Calculated properties

With r2SCAN meta-GGA, we obtain for TmCuGe in P6₃/mmc a mean Bader basin volume (Tm) of 15.4 Å³, a mean Bader basin volume (Cu) of 16.2 Å³ and a mean Bader basin volume (Ge) of 23.1 Å³.

With r2SCAN meta-GGA, we obtain for Au₁₃Zn₃ in P4mm a mean Bader basin volume (Au) of 18.1 Å³ and a mean Bader basin volume (Zn) of 11.5 Å³.

Calculations on La₂NbO₅ in I4/m with r2SCAN meta-GGA yield a mean Bader basin volume (La) of 18.6 Å³, a mean Bader basin volume (Nb) of 13.2 Å³ and a mean Bader basin volume (O) of 14.9 Å³.

With r2SCAN meta-GGA, we obtain for Sc₃Mg₃IrGe₂ in P6̄2m a mean Bader basin volume (Sc) of 12.6 Å³, a mean Bader basin volume (Mg) of 6.1 Å³, a mean Bader basin volume (Ir) of 44.7 Å³ and a mean Bader basin volume (Ge) of 35.3 Å³.